Simulation summary

[r2SCAN+U] TaV3O8 in C2, #5: theoretical density = 6.10 g/cm³, ΔE vs. competing phases = 15 meV atom⁻¹
[r2SCAN+rVV10] Ru2P2S in Pnnm: net spin moment = 0.00 μ_B/atom
[HSE06] Ca2CoO4 in P2_1/c, #14: largest local moment = 3.03 μ_B, net magnetization = 0.00 T, energy gain of the FM state over the most stable alternative spin configuration = -5 meV per magnetic atom
[r2SCAN+rVV10] AgSn2Bi3 in R-3m: theoretical density = 8.34 g/cm³, ΔE vs. competing phases = 47 meV atom⁻¹, cohesive energy = 2.91 eV/atom, DOS at the Fermi level = 0.16 per eV per atom
[r2SCAN+DMFT at 600 K with a fixed double counting, paramagnetic] NbFe2C2 in P-1, #2, double counting: fixed, bands: r2scan, kelvin: 600: energy gap from paramagnetic DMFT = 0.0 eV, largest long-lived local moment along one axis in paramagnetic DMFT = 0.49 μ_B, maximum root-mean-square z component of the instantaneous local moment in DMFT = 1.81 μ_B
[r2SCAN+rVV10] LaBiSbO6 in P-31c, #163: theoretical density = 6.90 g/cm³, ΔE vs. competing phases = 103 meV atom⁻¹, cohesive energy = 5.01 eV/atom, DOS at the Fermi level = 0.04 per eV per atom
[r2SCAN] Mg3Ga2O4 in R-3m, #166, spin-paired calculation: theoretical density = 4.51 g/cm³, cohesive energy = 4.77 eV/atom, DOS at the Fermi level = 0.055 per eV per atom
[r2SCAN] PtIr2O6 in P2_1/c, #14: net spin moment = 0.00 μ_B/atom
[r2SCAN+rVV10] CoTi2Te5 in P6_3/mmc, #194: ΔE_f = -0.52 eV/atom
[RPBE] LuReN3 in Pnma, #62, compare: mixture: volume V from the Hammer–Hansen–Nørskov functional (RPBE) = 11.56 Å³/atom, ΔE_f (RPBE) = -0.470 eV/atom
[r2SCAN] SrY2Se4 in P2/m, #10: net spin moment = 0.00 μ_B/atom
[diffusion Monte Carlo on cohesion (with LDA's fixed nodes)] SiTeI2 in Pna2_1, #33: diffusion Monte Carlo cohesive energy = 2.75 eV/atom